compound, symmetry, method, remark, top optical phonon [cm-1]
CuGa3P2S2, P-4m2, r²SCAN, without LO-TO splitting, 391